Calculated properties

Ti(NH2)Cp adsorbed on N/Ti-terminated TiN(100) by r2SCAN+rVV10//rev-vdW-DF2 (remark: the same calculation in rev-vdW-DF2 missed its lab check) => formation energy (against Ti(s), CH4(g), NH3(g) and H2(g)) 3.57 eV
cleavage of the Si–Cl bond by water, assisted by NH3, in the Si(SiH3)3–Cl cluster model of halogen-etched silicon in aqueous solution, 3 additional explicit H₂O, etchant at 1 mol L⁻¹, associative reaction path by ωB97M-V/C-PCM//B3LYP-D4 (remark: this method missed its lab check) => Gibbs energy of the reactant complex relative to the separated reactants (25 °C) 25.4 kJ/mol, Gibbs energy of the intermediate relative to the separated reactants (adduct, 25 °C) 17.6 kJ/mol, Gibbs energy of the product complex relative to the separated reactants (25 °C) -39.9 kJ/mol
gas-phase reaction Hf(iBu)(NMe2)3 → Hf(NMe2)3 + iBu by a collision-limit estimate on ωB97M(2)//PBE0-D3(BJ) (remark: not checked against measurements) => log10 of an upper bound on the high-pressure rate constant in s⁻¹ (200 °C) -15.7, log10 of an upper bound on the high-pressure rate constant in s⁻¹ (300 °C) -9.4, log10 of an upper bound on the high-pressure rate constant in s⁻¹ (400 °C) -4.9
reaction of H3PO4 with the hafnium silicate model compound HfF3-OSi(OH)3 to break the Hf–O bond under aqueous conditions, 3 additional explicit waters, etchant concentration 1 mol/L, via initial coordination of the entering group to the metal by PBE0-D3(BJ)/SMD//B3LYP-D4 (remark: this method missed its lab check; the change with temperature is unreliable; rough, as its top isn't a saddle; the metal has fewer neighbors than in many solids, so may react far more easily than its film; the metal may hold too few waters; ωB97M-V's barriers on metals are below measured ones; forms with a further bridge, which can be much lower, were left out) => log10 of the Eyring rate per bond in s⁻¹ (80 °C, 1 mol/L of etchant) 4.5, log10 of the Eyring rate per bond in s⁻¹ (160 °C, 1 mol/L of etchant) 6.0
wurtzite AlN with Y on 25% of the cation sites, with the dopants confined to every second basal plane, stress-free, Al36Y12N48 cell by DFT (LDA) => longitudinal sound speed along c at open circuit 8.58 km/s
monoclinic HfO2 in P21/c, Zr on Hf's site next to interstitial O, charge 0, on the O site with 3 Hf at 2.04 to 2.14 Å, atom: Hf with 8 O at 2.05 to 2.43 Å, 2.4 Å from the defect by r2SCAN ΔSCF (remark: such values missed their lab check, which had only other elements; the frozen core may make Hf's shifts 10 to 20% too large) => core-level Hf 4f binding-energy shift (relative to the perfect crystal) 0.23 eV, initial-state part of the Hf 4f shift (relative to the perfect crystal) 0.27 eV, final-state (screening) part of the Hf 4f shift (relative to the perfect crystal) -0.04 eV
aqueous conversion of [Mn(SO4)(H2O)5] (octahedral, sextet, ligand bound by 1 sulfuryl O) to [Mn(SO4)(H2O)4] (trigonal bipyramidal, sextet, ligand bound by 1 sulfuryl O), balanced by liquid water; ligand, in any protonation state: sulfate by LC-ωPBE-D3(BJ)/SMD//B3LYP-D4 with no outer waters (remark: not checked against measurements) => standard Gibbs energy change at 25 °C 11.9 kJ/mol
process e⁻ + HONO → NO + OH⁻ (dissociative attachment, gas phase), parent molecule: nitrous acid by ωB97M-V//ωB97X-D3(BJ) (remark: not checked against measurements) => thermochemical threshold energy at 0 K 0.36 eV